First-principles data

We ran PET-OMat-S (machine-learned potential) on CaScZn4 (space group F-43m, #216) and found that its atomic volume is 18.5 Å³/atom.
We ran DFT (LDA) on YScAg4 (space group C2/m, #12) (biaxial ε∥ = +0.5%, (010) plane) and found that its theoretical energy gap is 0.00 eV.
We ran DFT-r2SCAN on NiWSe4 (space group P2/c, #13) and found that its softest optical mode frequency at q = 0 (negative if unstable) is -64.04 cm^-1.
We ran DFT-PBEsol on LiTiPdAl (space group F-43m, #216) and found that its elastic modulus C44 is 113.5 GPa, its ν (Hill average) is 0.245, its longitudinal sound speed in the polycrystalline material is 6.435 km/s, its isotropic aggregate VS is 3.738 km/s and its Debye temperature from elastic wave velocities is 511.1 K.